Computed values

Calculations on O diffusion along the Σ5 (210)[001] symmetric tilt grain boundary in fcc Ag with DFT (r2SCAN) (remark: this method missed its lab check) yield a relative energy of substitutional O, referenced to the most stable O state there of 0.13 eV and an interstitial O energy relative to the most stable O site there of 0.00 eV.